Calculated properties

FeSbTe4 (P2/m) by r2SCAN → electronic DOS in a window of about ±0.2 eV centered on the Fermi energy 0.483 states/eV per atom
Ru₃Sb (#221) by PBEsol → electronic DOS in a window of about ±0.2 eV centered on the Fermi energy 1.684 states/eV per atom, polycrystalline shear modulus in the Voigt-Reuss-Hill approximation 74.41 GPa, VRH-averaged elastic modulus E 203.7 GPa, elastic tensor component C11 329.2 GPa, elastic tensor component C12 222.6 GPa, elastic tensor component C44 93.09 GPa
MnFe₆Co (#123) by PBEsol → electronic DOS in a window of about ±0.2 eV centered on the Fermi energy 0.923 states/eV per atom, spin polarisation near the Fermi level 28.24 %, highest spin moment of any atom 2.286 Bohr magnetons
NbMoCSi (Pmm2) by LDA → electronic DOS in a window of about ±0.2 eV centered on the Fermi energy 0.463 states/eV per atom, average band velocity magnitude at E_F 4.025 10⁵ m/s
BaZrIn₆ (#123) by revPBE → electronic DOS in a window of about ±0.2 eV centered on the Fermi energy 0.558 states/eV per atom
In₄AlAsSb₄ (#166) by PBEsol → electronic DOS in a window of about ±0.2 eV centered on the Fermi energy 0.587 states/eV per atom
MoW₃ (#40) by LDA (VWN) (remark: doubtful) → electronic DOS in a window of about ±0.2 eV centered on the Fermi energy 0.447 states/eV per atom
HfTi2 (C2/m), +2.4% uniaxial strain along [001], other dimensions held by PBE → electronic DOS in a window of about ±0.2 eV centered on the Fermi energy 1.121 states/eV per atom, E_strained − E_unstrained 5.457 meV/atom, uniaxial stress (+ tensile, − compressive) 3.781 GPa
Ba2LaIrO6 (R-3), +2.4% biaxial strain in the (0001) plane by revPBE → electronic DOS in a window of about ±0.2 eV centered on the Fermi energy 0.375 states/eV per atom, spin polarisation near the Fermi level -92.68 %, highest spin moment of any atom 1.147 Bohr magnetons
SrAg₂As₂ (#139), using the SrNi₂As₂ cell parameters by r2SCAN → electronic DOS in a window of about ±0.2 eV centered on the Fermi energy 0.335 states/eV per atom
C15 ZrZn₂ by PBEsol → electronic DOS in a window of about ±0.2 eV centered on the Fermi energy 1.268 states/eV per atom
PrCuO2 (R-3m), -1% uniaxial strain along [1-100] by PBE (remark: doubtful: the cells may be in different spin or electronic states, so their differences needn't come from the stated change) → electronic DOS in a window of about ±0.2 eV centered on the Fermi energy 1.019 states/eV per atom, average band velocity magnitude at E_F 0.565 10⁵ m/s, E_strained − E_unstrained -1.198 meV/atom